Simulation summary

BEEF-vdW run on Hf2WPt in P4/mmm finished: c13 = 128.3 GPa, c33 = 264.2 GPa, c44 = 75.34 GPa, VRH Poisson's ratio = 0.330, longitudinal acoustic velocity (polycrystalline average) = 4.039 km s⁻¹, transverse acoustic velocity v_T in polycrystalline form = 2.036 km s⁻¹